At the GFN1-xTB (tight binding) level, TiSe2 (Pbcn) (-1.6% biaxial strain in the (001) plane) (remark: doubtful: it relaxed to a cell whose proportions differ from the given one's by over 8%) shows a lowest zone-center optical phonon frequency (negative if imaginary) of 56.08 cm^-1.
At the PET-OMAD-S (machine-learned potential) level, PbHgCu2S4 (No. 121) shows a heat of formation of -0.24 eV per atom.
According to HSE06, PtCd (P4/mmm) has a density of states within about 0.2 eV of the Fermi energy of 0.213 states/eV per atom and an average Fermi velocity of 12.11 10⁵ m/s.
At the EAM (force field) level, Au3Pt (No. 123) shows an average volume per atom of 16.5 Å³ per atom.
According to MACE-MPA-0+D3(BJ) (machine-learned potential), BiZn2Ca2Ba2As3 (No. 8) has an average volume per atom of 27.7 Å³ per atom.
At the SevenNet-0+D3(BJ) (machine-learned potential) level, Cd4CsP2As (No. 123) shows an average volume per atom of 26.2 Å³ per atom.
According to PBEsol, Al2Ga2Sr2TeS7 (No. 8) (-2.4% [100] uniaxial strain) has a lowest zone-center optical phonon frequency (negative if imaginary) of 49.52 cm^-1, a mean clamped-ion dielectric constant of 5.613 and a static refractive index n(0) averaged over directions of 2.369.
According to WC, B2NP (No. 115) (+2% equibiaxial strain in (001)) has a theoretical band gap of 0.36 eV.